| crystal | system | method | remark | C_Q(¹⁷O) [MHz] |
|---|---|---|---|---|
| amorphous InGaZnO4 of low density (4.75 g/cm³) | O atom (bonded to 2 In and 1 Ga; 3.14 Å from the defect) at an O vacancy holding one H (charge +1; as H on metal; the missing O was bonded to 1 In, 1 Ga and 1 Zn; nearest metals Zn at 1.8 Å, Ga at 2.2 Å, In at 2.2 Å, Ga at 3.2 Å and Zn at 3.7 Å) | LAK on r²SCAN geometries | such values missed their lab check; a learned potential made the glass; the sign means little, as η is near 1 | 4.65 |